The initial uptake of (2,4-dimethylpentadienyl)(ethylcyclopentadienyl)ruthenium after the inhibitor bis(dimethylamino)dimethylsilane (100 Pa; a full layer wherever it stays) on uncovered Ru(0001) compared with a SiOCH surrogate, methylated amorphous SiO2 carrying 2.8 Si-bound CH3 and 1.4 OH per nm² (under 10 Pa of precursor) was studied in transition-state theory on optB88-vdW//r²SCAN+rVV10 (no better than guessing on published processes) (remark: r2SCAN+rVV10 missed its lab check on sticking probabilities; first steps on ideal surfaces, not a film's selectivity; one patch of a glass that a learned potential made; the slab may have a lower form; this approach missed its lab check on selectivity; uptake on Ru(0001) may be too high; uptake on SiOCH is rough), where its log10 of the relative uptake rate on Ru(0001) versus SiOCH at 150 °C equals 11.3, its log10 of the relative uptake rate on Ru(0001) versus SiOCH at 250 °C equals 8.5 and its log10 of the relative uptake rate on Ru(0001) versus SiOCH at 350 °C equals 6.4.